Simulation summary

In3FeSc4 (P4/mmm) was studied in r2SCAN (remark: doubtful), where its spin polarization around the Fermi energy equals -36.66 %.
the Fr5HF4(001) surface (I4/m) (d_slab = 6.1 Å) was studied in HISS, where its electron affinity equals 0.58 eV.
The neutral Mg vacancy (next to 4 Ag and 10 Mg) in GaAg2Mg6 (P-3m1) (36-atom supercell, elemental reference states) was studied in PBEsol (remark: doubtful), where its defect formation energy equals 0.18 eV.
Within HSE06, OsThSi3 (I4mm) is found to have a calculated band-gap energy of 0.00 eV.
Within PET-OMat-S (machine-learned potential), NbHf3C2Si2 (P3m1) is found to have a cell volume per atom of 15.2 Å3/atom.
Within r2SCAN, In6Rh5 (Immm) is found to have a cell volume per atom of 17.6 Å3/atom.
Within PBEsol, AlFeO4 (I41md) (remark: not the ground state) is found to have a bulk modulus K of 225 GPa.
Ga substituting for Si (next to 6 Fe, 1 Mn and 6 Si) in MnFe3Si4 (R3) (1 in 16) was studied in r2SCAN (remark: doubtful), where its energy of substitution equals 0.60 eV.
Sn3Ag2Se8 (C2/m) was studied in rSCAN, where its calculated occupied-unoccupied gap equals 0.000 eV.
Within PBEsol, a neutral Sn-on-U antisite in SnRhU (P-62m) (27-atom supercell, elemental reference states) is found to have a defect formation energy of 0.25 eV.
Within r2SCAN, Y2CaO4 (Fd-3m) is found to have a unit-cell edge length a of 9.600 Å.
La substituting for Ti (6-fold site) in Ti3C2Si (P63/mmc) (5.56% La) was studied in HISS, where its DOS near E_F (about ±0.4 eV) equals 0.249 states/eV per atom.